formula, space group, expt., functional, remark, bulk over shear modulus, longitudinal sound speed [km/s], transverse sound speed [km/s], mean sound speed [km/s], Debye temperature [K], minimum lattice thermal conductivity [W/(m K)]
SnS, Amm2, "SnS (Pnma): longitudinal speed of sound 3715 m/s (ultrasonic pulse echo), transverse speed of sound 1701 m/s (ultrasonic pulse echo), Debye temperature 198 K (from elastic constants, ultrasonic pulse echo)", r2SCAN+rVV10, "metallic, and in good metals electrons carry most of the heat", 1.46, 3.19, 1.91, 2.11, 213, 0.45